{"compound": "amorphous Ge1O1.71N0.19 on GaN", "method": "r2SCAN", "remark": "a learned potential made the glass", "gate insulator density ρ_ins [g/cm3]": 3.730, "insulator ε∞": 2.779}
{"compound": "interface of KNbO3 with La0.5Bi0.5Ga0.5Sc0.5O3, strained to KNbO3 (001)", "method": "a dielectric-dependent hybrid+SOC", "remark": "this method failed a lab check: barrier for electrons", "conduction band offset (La0.5Bi0.5Ga0.5Sc0.5O3 relative to KNbO3) [eV]": 1.616}